Calculated properties

- TeMoSe$_6$ (space group Pmm2): DFT-LDA DOS near E$_F$ (about ±0.2 eV) 0.649 states/eV per atom